Simulation summary

Pb₄CaO₅ [I4/m] by MACE-MPA-0 (machine-learned potential) → mean atomic volume 19.2 Å3/atom
CsNaVF2Br4 [I-4m2] by DFT (r2SCAN) → orientationally averaged effective hole mass (harmonic average) 3.745 m_e, largest local spin magnetic moment μ_spin 0.984 μ_B
W7Si [Fmmm] by MACE-MPA-0 (machine-learned potential) → mean atomic volume 15.7 Å3/atom
manganese aluminum boride MAB phase, (001) biaxial strain, ε_∥ = +2.4%, ε_⊥ = 0 by DFT (PBEsol) → net magnetization 0.18 μB/atom
W₂N₃Br₃ [Pm] by r²SCAN+rVV10 → formation enthalpy -0.34 eV atom⁻¹
LaGe₄C₄ [P-6m2] by N12 → formation enthalpy 0.72 eV atom⁻¹
SrGe₂I₆ [C2/m], (001) biaxial strain, ε_∥ = +2%, ε_⊥ = 0 by DFT (LDA) (remark: doubtful) → orientationally averaged effective hole mass (harmonic average) 0.779 m_e
SrMoS4 [I41/amd], +3% biaxial strain in the (001) plane by DFT (r2SCAN) → orientationally averaged effective hole mass (harmonic average) 2.029 m_e, strain-induced change in total energy 6.778 meV per atom, avg. in-plane stress (+ = tension) 1.227 GPa
Cu₆TaVTe₈ [P-4m2], (110) biaxial strain, ε_∥ = +3%, ε_⊥ = 0 by hybrid DFT (HSE06) → computed electronic band gap 1.49 eV
Lu₂TiNbO₇ [Cmcm] by MACE-MPA-0 (machine-learned potential) → mean atomic volume 12.3 Å3/atom
ordered Sr₀.₅Ca₀.₅IrAl₃ [Amm2] by DFT (LDA) → computed electronic band gap 0.00 eV
La2Ni4InSi3 [P-4m2] by DFT (r2SCAN) → crystal density 6.919 g/cm³, mean NN distance 2.546 Å, a 4.167 Å, lattice constant c 9.837 Å, ⟨d_NN⟩ (In site, 4-fold coordination) 2.530 Å